Computed values

Task: estimate the LAK on r2SCAN geometries result for 4H-SiC (P63mc) with a substitutional P concentration of 3.0×10²¹/cm³ (6.25% of Si lattice sites) (neutral dopant in a periodic supercell, quasi-cubic site with 4 C neighbors, undoped r2SCAN lattice parameters, 3m site symmetry, without SOC) (remark: the same calculation in HSE06 missed its lab check; another form is close in energy, and other methods may prefer it).
Answer: theoretical band gap change of the undoped host at the same electron concentration in a jellium background -0.080 eV, optical mass of the pristine host at the same free-electron density with compensating jellium 0.517 mₑ and bare plasma energy of the jellium-doped host at the same electron density 2.84 eV